[r2SCAN+rVV10 with HSE06 band edges] ordered Ga0.75Al0.25Sb (P-43m, #215), Cr_Ga: number of singly occupied orbitals in the 0 charge state = 3, number of singly occupied orbitals in the -1 charge state = 4, number of singly occupied orbitals in the -2 charge state = 5